Simulation summary

[SevenNet-0 (machine-learned potential)] indium gallium antimonide InGaSb₂ (P4/mmm): ΔE_f = 0.1 eV atom⁻¹
[PET-OMat-S (machine-learned potential)] SrMnPb2 (P4/nmm): volume per atom = 31 Å³/atom
[HSE06@PBE] Sn₂CO₂ (I4̄m2), at 3 GPa: computed lowest direct bandgap = 1.468 eV
[r2SCAN meta-GGA] tungsten molybdenum oxide WMo₃O₁₂, atomically thin sheet, isotropic in-plane strain of +1% (remark: doubtful): electron affinity = 7.1 eV
[DFT (PBE)] cubic perovskite RuBaO₃, [111] axis strained uniaxially by +1% (remark: doubtful): electronic density of states near the Fermi level (within about 0.2 eV) = 0.531 states/eV per atom, largest single-site spin moment (m_max) = 1.114 μ_B
[DFT (PBEsol)] AlVC2 (P3m1), +2% biaxial strain in the (0001) plane: electronic density of states near the Fermi level (within about 0.2 eV) = 0.290 states/eV per atom, average in-plane stress (tensile positive) = 8.651 GPa
[PET-MAD-S 1.6 (machine-learned potential)] lead palladium cobalt oxide PbPdCo₂O₄ (P2/m) (remark: without LO-TO splitting): highest phonon wavenumber at q = 0 (without LO–TO splitting) = 624 cm-1
[DFT (PBE)] lanthanum tantalum oxide LaTaO₄ (Cmc2₁), -1.2% isotropic strain within the (001) plane: energy difference ΔE with respect to the unstrained lattice = 2.942 meV per atom, average in-plane stress (tensile positive) = -2.572 GPa
[MACE-MPA-0 (machine-learned potential)] lead bismuth tantalum oxide Pb₂BiTaO₆ (Amm2): volume per atom = 18 Å³/atom
[PBE+D3(BJ)] Bi4O4Cl3Br (Amm2), +3% biaxial strain in the (001) plane: computed lowest direct bandgap = 2.363 eV
[DFT (PBE)] tungsten molybdenum vanadium selenide WMo₂VSe₈ (Pm) (remark: doubtful: it includes the strain energy of another functional's geometry): ΔE_f = -0.5 eV atom⁻¹
[BLYP] Nb₆BC₃ (Amm2) (remark: doubtful: it includes the strain energy of another functional's geometry): ΔE_f = -0.3 eV atom⁻¹